ScCdIn$_2$ in P4/mmm, tetragonal by r2SCAN+rVV10 -> crystal density 7.45 g/cc, energy above the lowest-energy combination of other phases -13 meV/atom, E$_{coh}$ 3.12 eV per atom, density of states at the Fermi level 0.33 per eV per atom
Na$_2$S in P6$_3$/mmc, hexagonal by DFT (r2SCAN) -> crystal density 2.15 g/cc, energy above the lowest-energy combination of other phases 97 meV/atom, E$_{coh}$ 2.88 eV per atom [measured: Na2S (Fm-3m): cohesive energy = 208 kcal/mol (298 K); Na2S (cubic, Fm-3m): density = 1.856 g/cm³ (287 K)]
CaSnF6 in R-3 by r2SCAN+rVV10 -> crystal density 3.78 g/cc, energy above the lowest-energy combination of other phases -71 meV/atom, E$_{coh}$ 4.73 eV per atom
LiSi$_2$N$_3$ in Cmc2$_1$, orthorhombic by DFT (r2SCAN) -> crystal density 3.00 g/cc, energy above the lowest-energy combination of other phases -108 meV/atom, E$_{coh}$ 5.54 eV per atom
YFe$_2$Si$_2$ in I4/mmm, tetragonal, no spin by DFT (r2SCAN) -> crystal density 5.78 g/cc, E$_{coh}$ 5.05 eV per atom, density of states at the Fermi level 0.699 per eV per atom
ScTe$_5$ in Cmcm, orthorhombic by rev-vdW-DF2 -> crystal density 5.72 g/cc, energy above the lowest-energy combination of other phases 54 meV/atom, density of states at the Fermi level 0.29 per eV per atom
CrTe$_5$ in P2/m, monoclinic by DFT (r2SCAN) -> crystal density 6.33 g/cc, energy above the lowest-energy combination of other phases 64 meV/atom, E$_{coh}$ 2.60 eV per atom, density of states at the Fermi level 0.24 per eV per atom
Au in Fm-3m, cubic by revTPSS -> crystal density 19.26 g/cc, density of states at the Fermi level 0.28 per eV per atom [measured: density = 19.3 g/cm³ (pure)]
Mn$_5$Fe in Cmmm, orthorhombic by DFT (r2SCAN) -> crystal density 6.77 g/cc, energy above the lowest-energy combination of other phases 35 meV/atom, E$_{coh}$ 3.43 eV per atom, density of states at the Fermi level 0.50 per eV per atom
V$_3$Co$_{20}$B$_6$ in Fm-3m, cubic by DFT (r2SCAN) -> crystal density 8.30 g/cc, energy above the lowest-energy combination of other phases 66 meV/atom, E$_{coh}$ 5.21 eV per atom, density of states at the Fermi level 0.79 per eV per atom
Sr3Hf2O7 in Ccce by DFT (r2SCAN) -> crystal density 6.96 g/cc, energy above the lowest-energy combination of other phases 11 meV/atom, E$_{coh}$ 6.69 eV per atom
Sr2InN in Cmcm by DFT (r2SCAN) -> crystal density 4.83 g/cc, energy above the lowest-energy combination of other phases 18 meV/atom, E$_{coh}$ 3.34 eV per atom, density of states at the Fermi level 0.36 per eV per atom
Ba4FeTaO8 in Cmmm by r2SCAN+U -> crystal density 6.85 g/cc, energy above the lowest-energy combination of other phases -36 meV/atom
Cd5Te4Se in R3m by r2SCAN+rVV10 -> crystal density 5.74 g/cc, energy above the lowest-energy combination of other phases 11 meV/atom, E$_{coh}$ 2.48 eV per atom
Ag5Zn4Al in P4/mmm by revTPSS -> crystal density 9.02 g/cc, density of states at the Fermi level 0.24 per eV per atom
Ca2ScRuO6 in P21/c by DFT (r2SCAN) -> crystal density 4.52 g/cc, energy above the lowest-energy combination of other phases -34 meV/atom, E$_{coh}$ 5.92 eV per atom
Cs$_2$CoO$_3$ in Cmce, orthorhombic by DFT (r2SCAN) -> crystal density 4.76 g/cc, energy above the lowest-energy combination of other phases -29 meV/atom, E$_{coh}$ 3.89 eV per atom
zinc-blende AlSb by DFT (r2SCAN) -> crystal density 4.19 g/cc, energy above the lowest-energy combination of other phases -270 meV/atom, E$_{coh}$ 3.34 eV per atom [measured: density = 4.218 g/cm³ (sphalerite), cohesive energy = 3.6 eV per atom]
ZrAs$_2$ in Pnma, orthorhombic by DFT (r2SCAN) -> crystal density 6.95 g/cc, energy above the lowest-energy combination of other phases -72 meV/atom, E$_{coh}$ 4.76 eV per atom, density of states at the Fermi level 0.12 per eV per atom
BaSm$_2$NiO$_5$ in Immm, orthorhombic by r2SCAN+U -> crystal density 7.40 g/cc, energy above the lowest-energy combination of other phases -5 meV/atom
KSnO$_2$ in P-1, triclinic by DFT (r2SCAN) -> crystal density 4.49 g/cc, energy above the lowest-energy combination of other phases 26 meV/atom, E$_{coh}$ 4.16 eV per atom
Nb$_3$Fe$_5$Co$_3$Al in P3m1, trigonal by DFT (r2SCAN) -> crystal density 8.05 g/cc, energy above the lowest-energy combination of other phases 118 meV/atom, E$_{coh}$ 5.13 eV per atom, density of states at the Fermi level 0.95 per eV per atom
EuHfF7 in P21/m by r2SCAN+rVV10 -> crystal density 5.35 g/cc, energy above the lowest-energy combination of other phases 54 meV/atom, E$_{coh}$ 5.74 eV per atom
Mg$_2$Ni$_6$B in Fm-3m, cubic by DFT (r2SCAN) -> crystal density 6.79 g/cc, energy above the lowest-energy combination of other phases 8 meV/atom, E$_{coh}$ 4.40 eV per atom, density of states at the Fermi level 0.78 per eV per atom